| Crystal | Symmetry | Case | Method | Electron affinity [eV] |
|---|---|---|---|---|
| RbVBr3(10-10) slab | P63/mmc, #194 | d_slab = 6.3 Å | GGA-PBEsol | 2.34 |
| CdGa2GeO6(001) slab | C2/c, #15 | d_slab = 7.9 Å | PBEsol+D3(BJ) | 5.61 |